Task: estimate the PBEsol result for the $\mathrm{Re_{Sr}}$ defect (8-fold site) in strontium hafnate (SrHfO$_3$) (space group Cmcm, no. 63) (1 of 8 replaced).
Answer: total spin moment per cell 3 Bohr magnetons and largest local spin magnetic moment μ$_{spin}$ 1.552 Bohr magnetons

Task: estimate the HSE06+D3(BJ) result for Zr$_3$GeS$_2$Se$_6$ (space group P1, no. 1).
Answer: theoretical electronic band gap 0.0 eV